tetragonal Ag2ZnSiO4 (I-4), (100) surface plane, 7.4 Å film | PBEsol | ionization energy: 6.39 eV
rhombohedral Ga3Al5As4Sb4 (R3m), S_Sb (site 4 of 4), 1 in 12 | r²SCAN | lattice constant a: 4.181 Å | lattice constant c: 81.50 Å | mean distance from the doped site to its 4 nearest neighbours: 2.470 Å | change in volume per atom: -1.226 %
rhombohedral IrPd3As8 (R-3), (0001) surface plane, 10.4 Å film | PBEsol | work function: 4.79 eV
MnFe2Ni (P3m1), (11-20) surface, 7.3 Å film | LDA | work function: 3.90 eV
TiNb3Co7Cu (R3m), Li substituting for Cu, 1 in 4 | r2SCAN+rVV10 | substitution energy: 0.82 eV
orthorhombic La2Au4Ag3 (Fmmm) | r²SCAN | lattice constant a: 5.540 Å | lattice constant b: 9.503 Å | lattice constant c: 14.78 Å | density: 11.86 g/cm³ | mean distance to the nearest neighbour: 2.904 Å | shortest distance between two atoms: 2.750 Å
trigonal Al6PAs3Sb2 (P3m1), V_Al^{×} (site 6 of 6), 48-atom cell | PBEsol (remark: doubtful: the moment doesn't fit the electron count, so bands are partly filled on this k-mesh) | net spin moment of the cell: 0.515 μB | largest spin moment on one atom: 0.039 μB
orthorhombic TiIrP (Pnma), Ti_Ir^{×}, 24-atom cell | BLYP | density of states within about 0.4 eV of the Fermi level: 0.544 states/eV per atom